{"formula": "La2Pt3In4", "sg": "Pnma, No. 62", "xc": "r²SCAN", "Bader volume averaged over La sites [Å^3]": 22.0, "Bader volume averaged over Pt sites [Å^3]": 27.2, "Bader volume averaged over In sites [Å^3]": 20.3}
{"formula": "Sr4Cu2WMoO12", "sg": "P4/m, No. 83", "xc": "r²SCAN", "ΔE_f [eV/atom]": -2.45}
{"formula": "MgAg2Au", "sg": "P4/mmm, No. 123", "xc": "r²SCAN", "magnesium electric field gradient (V_zz) [×10²¹ V/m²]": 0.29, "magnesium electric field gradient (EFG) asymmetry parameter": 0.00, "Mg quadrupolar coupling magnitude [MHz]": 1.39, "Mg NQR frequency ν_NQR (highest line) [MHz]": 0.416, "silver electric field gradient (V_zz) [×10²¹ V/m²]": -3.36, "silver electric field gradient (EFG) asymmetry parameter": 0.67}
{"formula": "UHSBr", "sg": "R3m", "xc": "r2SCAN+rVV10", "depth of the other spin channel's band edge below the valence band maximum [eV]": 1.47, "E_CBM(opposite spin) − E_CBM [eV]": 1.27}
{"formula": "Rb2ZnSe2", "sg": "Ibam", "xc": "r2SCAN+rVV10", "ΔE_f [eV/atom]": -1.22}
{"formula": "Cs2TlZn2F7", "sg": "I4/mmm, No. 139", "xc": "r2SCAN with spin–orbit coupling", "valence-band spin splitting Δ_v [meV]": 0.00, "valence-band spin-splitting constant [eV Å]": 0.00, "CB spin splitting [meV]": 0.00, "conduction-band spin-splitting constant α [eV Å]": 0.00}
{"formula": "K2NaCrH6", "sg": "Fm-3m, No. 225", "xc": "r2SCAN shifted to the HSE06 gap", "long-wavelength refractive index": 1.69, "optical dielectric constant": 2.86, "real refractive index (589 nm)": 1.72, "Abbe number": 31, "lowest photon energy with direct absorption coefficient α_dir ≥ 1 μm⁻¹ [eV]": 5.55, "calculated absorption onset energy minus bandgap [eV]": 0.78}
{"formula": "CaYIn6", "sg": "P4/mmm, No. 123", "xc": "r²SCAN", "PDOS(E_F) of calcium 3d orbitals per eV per atom of Ca": 0.41, "PDOS(E_F) of yttrium 4d orbitals per eV per atom of Y": 0.73, "PDOS(E_F) of indium 5s orbitals per eV per atom of In": 0.12, "PDOS(E_F) of indium 5p orbitals per eV per atom of In": 0.32}
{"formula": "Cr3Fe3SiAs2", "sg": "P-62m", "xc": "r²SCAN", "cell volume per atom [Å^3/atom]": 13.2}
{"formula": "niobium diselenide", "sg": "P63mc, No. 186", "xc": "r2SCAN+rVV10", "occupation n_4d per Nb atom": 4.1, "occupation n_4p per Se atom": 4.3, "mean energy of the filled selenium 4p states measured from the Fermi level [eV]": -3.04}
{"formula": "Tl2GeTeO6", "sg": "R3, No. 146", "xc": "r2SCAN with spin–orbit coupling", "band gap E_g including spin-orbit coupling (r2SCAN) [eV]": 2.61}
{"formula": "Sr2AuAl3", "sg": "Fmmm, No. 69", "xc": "r²SCAN", "daylight transmittance of a 10 nm film [%]": 60, "width of the energy range where the principal components of Re ε differ in sign [eV]": 0.00, "average interband ε₂ between 800 and 2500 nm": 36}
{"formula": "Hf3Co2", "sg": "Immm, No. 71", "xc": "r²SCAN", "ε_2^inter(3 eV)": 15, "ε_2^inter(5 eV)": 8.8}
{"formula": "Ti3MnIr2", "sg": "P4/mmm, No. 123", "xc": "r²SCAN", "average interband ε₂ between 800 and 2500 nm": 25}
{"formula": "ZnGa2Al", "sg": "P4/mmm, No. 123", "xc": "r²SCAN", "Bader volume averaged over Zn sites [Å^3]": 15.5, "Bader volume averaged over Ga sites [Å^3]": 18.2, "Bader volume averaged over Al sites [Å^3]": 13.3}
{"formula": "Y2RhAuIn4", "sg": "Amm2, No. 38", "xc": "r²SCAN", "cell volume per atom [Å^3/atom]": 22.2}
{"formula": "Ni2ZrSi", "sg": "P63/mmc, No. 194", "xc": "r²SCAN", "reflection dip wavelength λ_dip [nm]": 660, "dip reflectance [%]": 39}
{"formula": "SrPtGaAl2", "sg": "I4mm, No. 107", "xc": "r²SCAN", "unscreened intraband plasma energy [eV]": 5.42, "lowest plasmon energy [eV]": 13.41, "−ε_1/ε_2 at 633 nm": 0.58, "solar energy absorption of an opaque layer [%]": 35, "daylight transmittance of a 10 nm film [%]": 27, "width of the energy range where the principal components of Re ε differ in sign [eV]": 0.00}
{"formula": "UOI", "sg": "C2/m, No. 12", "xc": "r2SCAN+rVV10", "ΔE_f [eV/atom]": -2.42}
{"formula": "TlMnSeF2", "sg": "P4/mmm", "xc": "r²SCAN", "electronic DOS at the Fermi energy [per eV per atom]": 0.22}
{"formula": "langbeinite-type Ba2Zr2Si3O12", "xc": "r2SCAN with spin–orbit coupling", "valence-band spin splitting Δ_v [meV]": 6, "CB spin splitting [meV]": 0.00}
{"formula": "CaNpRh5P2", "sg": "P4/mmm", "xc": "r²SCAN", "Bader volume averaged over Ca sites [Å^3]": 12.2, "Bader volume averaged over Np sites [Å^3]": 17.4, "Bader volume averaged over Rh sites [Å^3]": 16.9, "Bader volume averaged over P sites [Å^3]": 15.3}
{"formula": "Y4Te2SeS", "sg": "P2/m, No. 10", "xc": "r2SCAN+rVV10", "d_NN(Y–S) [angstrom]": 2.72, "d_NN(Y–Se) [angstrom]": 2.83, "d_NN(Y–Te) [angstrom]": 3.08}
{"formula": "Rb4SnSiTe6", "sg": "P1, No. 1", "xc": "r2SCAN+rVV10", "Bader volume averaged over Rb sites [Å^3]": 30.9, "Bader volume averaged over Sn sites [Å^3]": 26.2, "Bader volume averaged over Si sites [Å^3]": 16.5, "Bader volume averaged over Te sites [Å^3]": 54.8}
{"formula": "C16H22O10Pb2", "sg": "P-1, No. 2", "xc": "r2SCAN+rVV10", "electron effective mass m* [m0]": 2.60}
{"formula": "ordered Ge0.5Si0.5", "sg": "P-6m2, No. 187", "xc": "r²SCAN", "mean net atomic charge of Ge from Bader analysis [e]": -0.27, "mean net atomic charge of Si from Bader analysis [e]": 0.27}
{"formula": "YTiSbO6", "sg": "P312, No. 149", "xc": "r²SCAN", "occupation n_5p per Sb atom": 1.0, "centroid of the occupied Sb 5p PDOS (E_VBM = 0) [eV]": -4.22, "occupation n_2p per O atom": 5.0, "centroid of the occupied O 2p PDOS (E_VBM = 0) [eV]": -1.91}
{"formula": "Ag3CrBr2F6", "sg": "P-1", "xc": "r2SCAN+U", "Br quadrupolar coupling magnitude [MHz]": 182, "Br NQR frequency ν_NQR (highest line) [MHz]": 92.9}
{"formula": "Au3AlBi2", "sg": "Pm", "xc": "r²SCAN", "bulk resistivity times mean free path along the axis where the product is largest [×10⁻¹⁶ Ω m²]": 17.5}
{"formula": "Sc2CoPd", "sg": "P4/mmm", "xc": "r²SCAN", "bulk modulus K [GPa]": 112}
{"formula": "LaMg14Al", "sg": "Amm2, No. 38", "xc": "r²SCAN", "mean net atomic charge of La from Bader analysis [e]": -0.12, "mean net atomic charge of Mg from Bader analysis [e]": 0.21, "mean net atomic charge of Al from Bader analysis [e]": -2.84}
{"formula": "W3Ir2N", "sg": "P4132, No. 213", "xc": "r²SCAN", "volume-specific absorption cross-section σ_abs/V of a small sphere in H₂O (400–700 nm) [μm²/μm³]": 8.3, "volume-specific absorption cross-section σ_abs/V of a small sphere in H₂O (700–1350 nm) [μm²/μm³]": 3.2}